At the DFT-HSE06 level, the MnNi₂(001) surface in No. 141 (16.2-Å-thick slab) shows a magnetic moment of 1.77 μB per atom.
At the DFT-r2SCAN level, the (110) surface of Co2PtCu2 in Immm (6.3 Å film) shows a magnetic moment of 0.82 μB per atom.
According to HSE12s, CoCu3Ni in Cm (remark: doubtful: it relaxed to a cell whose proportions differ from the given one's by over 8%) has a magnetic moment of 0.60 μB per atom.
At the v2-sregTM level, the VCrIrSi(110) surface in No. 216 (8.2-Å-thick slab) (remark: doubtful) shows a magnetic moment of 0.25 μB per atom.